Computed values

r²SCAN+rVV10 and r²SCAN run on AsP5 (#8) finished: strongest infrared line = 325 cm-1, strongest infrared line's intensity = 41.6 km/mol, total infrared intensity = 100 km/mol, highest polar longitudinal frequency = 479 cm-1
r²SCAN+rVV10 and r²SCAN run on Sr2OTe (#129) finished: strongest infrared line = 285 cm-1, strongest infrared line's intensity = 1012 km/mol, total infrared intensity = 1954 km/mol, highest polar longitudinal frequency = 471 cm-1
r²SCAN run on NaZnHP2O7 (#2) finished: strongest infrared line = 2196 cm-1, strongest infrared line's intensity = 4133 km/mol, total infrared intensity = 12208 km/mol, highest polar longitudinal frequency = 2341 cm-1
r²SCAN+U and HSE06 run on Bi2ScCrO6 (#14) finished: strongest infrared line = 382 cm-1, strongest infrared line's intensity = 1289 km/mol, total infrared intensity = 12047 km/mol, highest polar longitudinal frequency = 640 cm-1